First-principles data

compound; experiment; theory; lattice constant a [Å]
α-lithia; a = 4.62 Å (fluorite, X-ray diffraction); DFT (LDA); 4.493